With RPBE on r²SCAN geometries, we obtain for Pd on Ti's site at the I2 stacking fault on (0001) in Ti (P63/mmc) (remark: not checked against measurements) a segregation energy at the site closest to the fault plane (negative = bound) of -0.143 eV and an E_seg at the most stable site near the fault, negative for binding of -0.169 eV.